Crystal  Case  Method  Result
gaseous GaCl2(AsH3)⁺  singlet, cation of: (arsine)dichlorogallium  ωB97X-D3(BJ)  Ga(center)–Cl(ligand) distance 2.074 angstrom; r(Ga-As) 2.467 angstrom; smallest ∠(As–Ga–Cl) 112 deg; largest As–Ga–Cl bond angle 113 deg; θ(Cl–Ga–Cl) 136 deg
gaseous GaCl(OH)  name: chloro(hydroxo)gallium  ωB97X-D3(BJ)  r(Ga-Cl) 2.155 angstrom; r(Ga-O) 1.795 angstrom; θ(Cl–Ga–O) 115 deg
gaseous GaCl2(Me-amd)  Me-amd: N,N'-dimethylacetamidinato  PBE0-D3(BJ)  d(Ga-Cl), centre to ligand 2.142 angstrom; shortest center-to-ligand Ga-N distance 1.962 angstrom; upper end of the range of central Ga to ligand N distances 1.965 angstrom; intrinsic atomic orbital (IAO) charge of the central Ga atom 0.87 e; net atomic charge of the central gallium atom by Bader partitioning 1.71 e